{"compound": "Ti4GeC2P", "space_group": "P-6m2", "system": "neutral Ge interstitial, 32-atom cell, from the pure elements", "method": "r²SCAN+SOC", "remark": "doubtful: it includes the strain energy of another functional's geometry", "E_form [eV]": 2.88}
{"compound": "TaAl2", "space_group": "Pnma", "system": "neutral O interstitial, 24-atom cell, Ta-rich", "method": "LDA", "remark": "doubtful: it includes the strain energy of another functional's geometry", "E_form [eV]": -3.02}
{"compound": "CoCuAl6", "space_group": "No. 47", "system": "neutral antisite Cu on the Co sublattice, 32-atom host supercell, chemical potentials taken from the elemental phases", "method": "AM05", "remark": "doubtful: it includes the strain energy of another functional's geometry", "E_form [eV]": 0.69}
{"compound": "ordered TaW0.25Mo0.75", "space_group": "No. 47", "system": "neutral Ta monovacancy (next to 4 Mo and 4 W), 32-atom host supercell, chemical potentials taken from the elemental phases", "method": "r2SCAN", "E_form [eV]": 4.95}
{"compound": "Ta2RuNiSi2", "space_group": "No. 160", "system": "neutral Ru monovacancy, 24-atom host supercell, chemical potentials taken from the elemental phases", "method": "SCAN+rVV10", "remark": "doubtful: it includes the strain energy of another functional's geometry", "E_form [eV]": 3.47}
{"compound": "MoCrC", "space_group": "No. 156", "system": "neutral antisite Cr on the Mo sublattice, 27-atom host supercell, chemical potentials taken from the elemental phases", "method": "r2SCAN", "E_form [eV]": 0.37}
{"compound": "Sc4Pd2AuAg", "space_group": "No. 166", "system": "neutral antisite Sc on the Ag sublattice, 32-atom host supercell, chemical potentials taken from the elemental phases", "method": "PBEsol", "E_form [eV]": 1.26}
{"compound": "Hf2BTe", "space_group": "R-3m", "system": "neutral Te vacancy, 28-atom cell, from the pure elements", "method": "r²SCAN+SOC", "remark": "doubtful: it includes the strain energy of another functional's geometry", "E_form [eV]": 2.50}
{"compound": "Ta2NbMoB4", "space_group": "No. 38", "system": "neutral B monovacancy (site 2 of 3), 24-atom host supercell, chemical potentials taken from the elemental phases", "method": "r²SCAN+SOC", "remark": "doubtful: it includes the strain energy of another functional's geometry", "E_form [eV]": 1.90}
{"compound": "Ta5W5Mo2", "space_group": "C2/m", "system": "neutral Ta vacancy (next to 2 Mo, 2 Ta and 4 W), 36-atom cell, from the pure elements", "method": "PBEsol", "E_form [eV]": 4.16}
{"compound": "ordered Mg0.125Cd0.5Zn0.375O", "space_group": "No. 156", "system": "neutral O self-interstitial, 48-atom host supercell, chemical potentials taken from the elemental phases", "method": "MACE-MPA-0 (machine-learned potential)", "E_form [eV]": 0.83}
{"compound": "La8Ir3Te4Se", "space_group": "R-3m", "system": "neutral La-on-Ir antisite, 32-atom cell, from the pure elements", "method": "r2SCAN", "E_form [eV]": 3.94}